- TiCo4Al3 (I4/mmm): r2SCAN, from the Fermi surface direction-averaged plasma frequency 3.90 eV
- Ag2HgGeTeSe3 (P1): r2SCAN+rVV10 volume 26.6 Å³ per atom
- V2Sb24O41 (P222), (101) surface: DFT (r2SCAN) (remark: perhaps lowered by a distortion) specific surface energy 0.33 J/m²
- Zr4In5 (I4/mmm), (411) surface: DFT (r2SCAN) work function φ 4.08 eV
- B2 YRh (Pm-3m), (221) surface: DFT (r2SCAN) work function φ 3.11 eV
- Ca3Al (Pm-3m): DFT (r2SCAN) volume 31.9 Å³ per atom
- EuGe2-type BaSi2: isotropic Eliashberg theory in PBEsol superconducting critical temperature Tc from the isotropic Eliashberg equations 0.4 K [expt.: superconducting temperature = 6.8 K (EuGe2 type, high-pressure-synthesised form)]
- L12 FePd3 (Pm-3m), (100) surface: DFT (r2SCAN) specific surface energy 1.85 J/m²
- MnFeO3 (Ibca): r2SCAN+U theoretical density 5.00 g/cm3, formation energy ΔEcp relative to the most competing phases 17 meV per atom [expt.: MnFeO3 (bixbyite, Ia-3): density = 5.032 g/cm³ (X-ray)]
- ottemannite Sn2S3 (Pnma), temperature: 600, carriers: holes, doping: 19: phonons at Γ and the response to a field (r2SCAN+rVV10) εs (AMSET input) 19.0, effective energy of the polar optical phonons 25 meV
- SrIn (Fdd2): DFT (r2SCAN) computed E_gap 0.00 eV
- CdSe (P63mc), temperature: 300: Boltzmann equation in PET-MAD, on a structure that the potential relaxed and DFT didn't average phonon thermal conductivity at 300 K from Boltzmann transport with an ML potential 6.95 W/(m·K), κph at 300 K along the most thermally conductive direction, from the BTE using a machine learning potential (MLP) 7.62 W/(m·K), smallest principal value of the MLIP-based BTE lattice thermal conductivity tensor at 300 K 6.62 W/(m·K), MLIP-based Boltzmann-transport lattice thermal conductivity anisotropy (highest/lowest direction) at 300 K 1.15, mean phonon thermal conductivity κph at 300 K for isotopically pure material (Boltzmann transport, machine-learned force field) 7.09 W/(m·K), avg. phonon linewidth/frequency (300 K, BTE, ML potential) 3.30 % [expt.: CdSe (hexagonal, P63mc): thermal conductivity = 0.09 W/(cm K)]
- CdInSbTe (Pmn21), wavelength: 470, thickness: 500, diameter: 20, bias: 1.2, gap: HSE06, bands: semilocal: HSE06, with r2SCAN's spin-orbit correction computed bandgap of the photodiode absorber 0.59 eV
- O3-NaScO2 (R-3m): a model fitted to full electron-phonon transport (PBEsol, on bands fitted to HSE06's) (remark: not converged) optimized power factor S²σ for electron doping (directional mean, model calibrated on full matrix elements) 13 μW/(cm K²)
- BiScO4 (Cmmm): hybrid DFT (HSE06) computed E_gap 1.73 eV
- Ag2CuTaTe4 (P-42m): r2SCAN+rVV10 with independent particles and HSE06's gap, where absorption reaches 1 per μm (remark: by direct transitions alone, 0.62 eV above the indirect gap) photon energy at which the absorption coefficient reaches 1 μm⁻¹ 2.37 eV
- LiCdBO3 (P-1): r2SCANh clamped-ion dielectric permittivity ε(∞) 3.01, lowest Γ-point optical vibrational wavenumber 74 1/cm, maximum zone-center phonon frequency with LO-TO splitting 1400 1/cm
- Tm6Ni2Sn (Immm): DFT (r2SCAN) (remark: 4f moments left out) net magnetic moment μ 0.00 μ_B/atom
- BaMgTe2 (Pnma), (102) surface: r2SCAN+rVV10 specific surface energy 0.49 J/m²
- PtVO4 (I41md): r2SCAN+U thermal-conductivity-weighted median phonon mean free path Λ50 at 300 K (Boltzmann transport, r2SCAN with Hubbard U) 97.4 nm, Γ_4ph/Γ_total of heat-carrying phonons at 300 K (r2SCAN+U, BTE) 3.0 %
- Sr3ScRhO6 (R-3c): r2SCAN+rVV10 formation energy -2.92 eV atom⁻¹
- KCuZrSe3 (Cmcm): DFT (r2SCAN) formation energy -1.33 eV atom⁻¹
- ScTi4S8 (R-3m): DFT (r2SCAN) percentage of the positive CTE contribution offset by negative-Grüneisen modes at 300 K (r2SCAN) 0.00 %, orientationally averaged coefficient of linear thermal expansion αL at 300 K from fully quasiharmonic r²SCAN calculations 13.9 ppm/°C
- LiSn4S8 (R-3m): r2SCAN+rVV10 spin polarization of the current (negative for minority spin) 0.00 %, rms electron velocity at the Fermi level 4.97 10⁵ m/s, lowest Drude plasma frequency in any crystal direction 1.27 eV, resistivity × mean free path (ρλ) 48.6 10⁻¹⁶ Ω m², (ρλ)_min (best transport axis) 36.9 10⁻¹⁶ Ω m², resistivity scaling figure of merit ρ0 × λ (worst axis) 133.6 10⁻¹⁶ Ω m²